In5GaS8 (I-4, tetragonal), external pressure of 4 GPa / r2SCAN+SOC / density of states within about 0.4 eV of the Fermi level: 0.215 states/eV per atom